DFT results

Bi on N's site in VN in P-6m2 was studied in PBEsol on r2SCAN geometries (remark: not checked against measurements), where its solution energy of Bi relative to bulk Bi and N2 equals 14.15 eV. Within DFT-r2SCAN, the defect pair of ruthenium and off-center fluorine, each replacing one molybdenum atom, in molybdenum (Mo) in Im-3m, #229 (108 atoms in the defect-free supercell) (remark: this method missed its lab check on indium's pairs in Cu and Ag; may include binding to the vacancy beside F) is found to have a binding energy of the lowest-energy configuration found (positive = attractive) of 0.423 eV. Within HSE06 on r2SCAN geometries, silver interstitial in amorphous HfO2 (0 charge state, average over supercells) (remark: not checked against measurements; a learned potential made the glass; a lower path may be missing; charge or spin leaves the guest in some cells; may be too low, as a lower state was found) is found to have a ΔE‡ for 10 Å migration from the lowest-energy site of 2.87 eV. Within ωB97M-V//ωB97X-D3(BJ), the gas-phase silylation Co(EtCp)2 + SiH4 → Co(EtCp)(SiH3) + EtCpH (EtCpH: 1-ethylcyclopentadiene) (remark: not checked against measurements) is found to have a ΔH_rxn at 298 K of 141.0 kJ/mol, a reaction free energy ΔG at 100 °C and 1 bar of 110.6 kJ/mol, a reaction free energy ΔG at 200 °C and 1 bar of 103.2 kJ/mol, a reaction free energy ΔG at 300 °C and 1 bar of 95.9 kJ/mol and a reaction free energy ΔG at 400 °C and 1 bar of 88.8 kJ/mol. a lone Al adatom on 3% biaxially compressed W(110) was studied in transition-state theory on PBEsol with r2SCAN+rVV10's prefactor (remark: not checked against measurements), where its adatom hop rate per path along the easy diffusion direction at 25 °C equals 9400 s⁻¹, its adatom hop rate per path along the easy diffusion direction at 100 °C equals 550000 s⁻¹, its adatom hop rate per path along the easy diffusion direction at 250 °C equals 5.6e+07 s⁻¹ and its adatom hop rate per path along the easy diffusion direction at 400 °C equals 7.4e+08 s⁻¹. Within optB88-vdW//rev-vdW-DF2, the reaction SiCl* → Cl* + Si* on Si-terminated tetragonal WSi2(112) precovered with 14.5 Si per nm² (1.24 nm² cell) (remark: the same calculation in rev-vdW-DF2 missed its lab check on clean surfaces' barriers; the surface itself rearranges; the search may have missed a lower arrangement of the layer) is found to have an E_a of the reverse step, with the products adsorbed apart as the reference of 1.27 eV and a ΔΔE_TS (covered − clean, each vs. gas phase) of 0.13 eV. Within DFT-r2SCAN, O-doped GaAlAs2 (P-4m2, 3.12% of As sites substituted, 6.8×10²⁰ cm⁻³) (ordered alloy, periodic array of neutral dopants, at the undoped r2SCAN lattice, site symmetry m) (remark: not checked against measurements; another form is close in energy, and other methods may prefer it) is found to have a direction-averaged linear strain of the lattice at zero stress of -0.202 %, a c-axis lattice strain upon cell relaxation of 0.269 %, a fractional change in lattice spacing normal to c if the supercell were relaxed of -0.438 %, a linear lattice strain per unit dopant concentration of -2.96 Å³ and a theoretical change in E_g due only to the lattice strain from the dopants of 0.006 eV. Within LAK on r2SCAN geometries, an O atom (bonded to 1 Ga and 2 Zn; 2.93 Å from the defect) at an O vacancy (charge 0; the missing O was bonded to 1 Ga and 3 Zn; nearest metals Ga at 1.4 Å, Zn at 1.7 Å, Zn at 2.0 Å, Zn at 2.3 Å and Zn at 3.4 Å) in amorphous Ga-Zn oxide (Ga:Zn = 1:5) (remark: such values missed their lab check; a learned potential made the glass) is found to have a ¹⁷O quadrupolar coupling constant C_Q of 3.38 MHz. Within DFT-r2SCAN, crystalline InGaZnO4 (R3m) at a substitutional Ta doping level of 1.4×10²¹/cm³ (Ga-site fraction 11.1%) (host crystal with unmixed Ga and Zn layers at its undoped r2SCAN lattice constants, regularly spaced neutral dopants on sites with mirror symmetry only, without spin-orbit effects) (remark: not checked against measurements; another form is close in energy, and other methods may prefer it) is found to have a Fermi level relative to the conduction band minimum in the rigid-band model of the undoped host with the same number of electrons of 1.875 eV and a rigid-band density of states at the Fermi level of the undoped host at the same electron concentration of 3.1e+21 per eV per cm³. Within TASK, oxygen at an interstitial site near the junction of orthorhombic-phase HfO2(100) and amorphous SiO2 (4.8 Å from interface 1 in a-SiO2, bonded to 2 Si for q = 0 and to 2 Si for q = -2) (remark: one site in one model; the defect moves or rebonds away from this site; its depth differs with its charge; the same calculation in HSE06 missed its lab check) is found to have a U_eff (q = -1) of -0.44 eV. the first transition state in the aqueous cleavage of the Si-O bond of SiF3-OTi(OH)3 (a cluster model of a silicate of Ti) by OH⁻ (3 further explicit waters, etchant at 1 mol/L, associative path; at this point: Si-O forms and H transfer) was studied in ωB97M-V/SMD//B3LYP-D4, where its WBI of the Si–O bond to the leaving group equals 0.77, its intrinsic atomic orbital partial charge on the central silicon atom equals 2.01 e, its q_IAO(leaving O) equals -0.95 e and its Wiberg bond order (WBO) of the forming silicon–oxygen bond equals 0.42. a shorted capacitor of wurtzite Ga0.67Sc0.33N (0001) between Al-ended RhAl(001) electrodes (8 cation planes thick, ordered alloy with zigzag chains of the rarer cation, CsCl-type RhAl strained to fit the film, abrupt single-domain model) was studied in spin-polarized r2SCAN+rVV10 on geometries relaxed without spin (remark: the same calculation in HSE06 missed its lab check), where its electron Schottky barrier height with polarization pointing away from the interface equals 0.70 eV, its n-type Schottky barrier with polarisation pointing towards the interface equals 1.91 eV, its Φ_p (P pointing away from the interface) equals 2.79 eV and its depth of the valence-band maximum below the electrode Fermi level (P toward the interface) equals 1.58 eV. Within DFT-HSE06, the copper–silicon complex (Cu_i–Si_Hf) in m-hafnium dioxide (charge +2, spin 1/2, about C1 symmetry, nucleus: O with 1 Cu at 1.95 Å and 3 Hf at 2.13 to 2.27 Å, 1.95 Å from the atom with the most spin) is found to have a ¹⁷O principal hyperfine coupling constant (smallest in magnitude) of -21.0 MHz, a ¹⁷O HFC principal value A_ii (second largest in magnitude) of -21.1 MHz, a principal component of A(¹⁷O) with the largest absolute value of -64.2 MHz and an A_iso^core(¹⁷O) of 11.2 MHz. Zr(CH3)Br3 on Al-terminated D0₂₃-ZrAl3(110) was studied in rev-vdW-DF2, where its largest C-H bond length inside the adsorbate equals 1.12 Å and its Zr–H bond distance in the adsorbate equals 2.29 Å. the gas-phase ion-pair formation e⁻ + AsCl2(OiPr) → AsCl(OiPr)⁺ + Cl⁻ + e⁻ was studied in B2GP-PLYP-D3(BJ)//ωB97X-D3(BJ) (remark: not checked against measurements), where its thermodynamic threshold (T = 0 K) equals 7.28 eV. interstitial H near the interface of SiO2 on the polar faces of GaN (4.8 Å into the GaN from interface 2, the N face, (000-1), of GaN against SiO2, bonded to 1 N at charge +1, bonded to 3 Ga at charge -1) was studied in DFT-HSE06 (remark: one site in one model; this method missed its lab check), where its E_t − E_v (+1/-1), a-SiO2 equals 3.91 eV. Within DFT-HSE06, the antimony–gold complex (Sb_Si–Au_Si) in elemental silicon-I (lowest-energy structure taken separately for each charge) is found to have a hydrostatic strain-induced shift in formation energy for charge state q = -1 at ΔV/V = -1.5%, with E_F at the valence band maximum of 138 meV, a hydrostatic strain-induced shift in formation energy for charge state q = -1 at ΔV/V = +1.5%, with E_F at the valence band maximum of -136 meV, a change in defect formation energy at -2% biaxial strain in the (001) plane, most favorable orientation, charge state -1, Fermi level at the VBM of 40 meV, a change in defect formation energy at +2% biaxial strain in the (001) plane, most favorable orientation, charge state -1, Fermi level at the VBM of -514 meV, an E_form(ε = -1%) − E_form(ε = 0), uniaxial σ ∥ [110], q = -1, E_F = E_V, lowest-energy orientation of -78 meV and an E_form(ε = +1%) − E_form(ε = 0), uniaxial σ ∥ [110], q = -1, E_F = E_V, lowest-energy orientation of -137 meV. A Ga atom (with a share of the trapped electrons; neighbours O at 1.89, 1.90 and 1.90 Å; nearest metal Zn at 2.65 Å; 2.68 Å from the defect) at interstitial H (charge -1; as a hydroxyl; nearest metals In at 2.6 Å, In at 2.6 Å, Ga at 2.7 Å, In at 2.7 Å and Ga at 3.0 Å) in amorphous InGaZnO_x (In/Ga/Zn molar ratio 3/2/1) was studied in DFT-r2SCAN (remark: not checked against measurements; a learned potential made the glass; it may ionize in a larger cell; metals trap two of the electrons, and in HSE06 such forms are almost never as stable as charge +1; without the cell's charged background, about 0.2 eV higher per unit of positive charge; with the core hole its sign may differ), where its initial-state ΔBE(Ga 1s) vs. the Ga mean in the defect-free film equals -0.03 eV and its defect-induced initial-state shift in the Ga 1s binding energy of the same atom equals 0.02 eV. Within LAK on r2SCAN geometries, an H atom (neighbours Ga at 1.67 Å (which has 3 O), Ga at 1.73 Å (3 O); nearest O at 2.53 and 2.65 Å; H at 2.05 Å) at an O vacancy holding two H (charge 0; as two H on metals; the missing O was bonded to 3 Ga; nearest metals Ga at 1.8 Å, Ga at 2.1 Å, Ga at 2.2 Å, Zn at 3.4 Å and Ga at 3.5 Å) in a-Ga-Zn-O (cation ratio Ga:Zn = 2:1) (remark: such values missed their lab check, which had only other elements; a learned potential made the glass) is found to have a ²H quadrupolar coupling constant (C_Q) of 0.097 MHz and an asymmetry parameter η of the electric field gradient tensor of 0.04. The reaction Si-H + H2 → Si-H + H2 of one molecule with one Si-H bond in a-SiCN:H (21 at.% H, Si46N32C26H28) (avg. over 3 typical bond sites) was studied in rev-vdW-DF2 on r2SCAN+rVV10 geometries (remark: the same calculation in r2SCAN+rVV10 missed its lab check on reaction energies; the glass is a bond-switching model; this glass's gap and easiest reactions may be those of defects; an exchange, so it measures only a rearrangement of the glass), where its reaction energy ΔE (from the isolated molecule and bare glass, byproduct released as gas, negative if favorable) equals 0.00 eV. Within RPBE on rescaled r2SCAN geometries, oxygen at an interstitial site (O_i) in tungsten semicarbide (W2C) in P-31m, #162 (ground-state configuration, O adjacent to 4 W and 3 C, for H2O reacting to give dissolved O and free H2) (remark: not checked against measurements) is found to have an energy of solution ΔE_sol (ZPE not included) of 2.55 eV and a solution energy E_sol with r²SCAN ZPE of 2.36 eV. Within RPBE//rev-vdW-DF2, the reaction Ir(C2H4)2(Cp)* → Ir(C2H4)2* + (Cp)* on Ir(111) precovered with 3.7 NH per nm² (lateral cell area: 1.61 nm²) (remark: the layer has a lower arrangement that the search missed; the search may have missed a lower arrangement of the layer; a lower path, on which other bonds change too, may exist; the saddle is mainly another motion than the bond's breaking) is found to have an intrinsic activation energy of the surface step, from the adsorbed reactant of 2.38 eV and a TS energy vs. gas-phase reactant of 2.48 eV. Within LAK on r2SCAN geometries, a Ga atom (bonded to 4 O; 3.44 Å from the defect) at interstitial H (charge -1; as a hydroxyl; nearest metals Zn at 2.6 Å, In at 2.7 Å, Ga at 3.4 Å, Ga at 3.5 Å and Zn at 3.6 Å) in amorphous InGaZnO4 with a low mass density of 5.24 g cm⁻³ (remark: such values missed their lab check; a learned potential made the glass; metals trap two of the electrons, and in HSE06 such forms are almost never as stable as charge +1; includes a lasting rearrangement of the glass; the sign means little, as η is near 1) is found to have a ⁷¹Ga QCC (C_Q) of 17.8 MHz. Within r2SCAN with HSE06 band edges, a substitutional manganese impurity at the aluminum site (Mn_Al) in ordered Sc0.125Al0.875N in Cm, #8 (ordered alloy, Wyckoff position 2a, neighbors: 4 N, mean distance 1.91 Å, optimal growth conditions for incorporation on this site, element-referenced chemical potentials Mn: -0.43 eV, Al: -2.23 eV) (remark: the host itself is unstable; the chemical potentials are unsure; an unsure finite-size correction; not checked against measurements) is found to have a charge-state +3 formation energy (E_F at the VB maximum) of -1.76 eV.